DFT results

Within DFT (PBEsol), a Pb-on-Al substitution (PbAl) in MoPd₆Al (space group P4/mmm) (substitution level 1/4) is found to have a substitution energy of 1.8 eV.
A S-on-P substitution (SP) (next to 3 Fe and 6 Ti) in TiFeP (space group P6̄2m) (substitution level 1/9) was studied in DFT (r2SCAN), where its substitution energy equals 0.5 eV.